Calculated properties

Q: What does r2SCAN+rVV10 give for a neutral Sn-on-Br antisite in La5Sn3Br (space group P63/mcm) (36-atom cell)?
A: The DOS within ~0.4 eV of E_F is 0.783 states/eV per atom.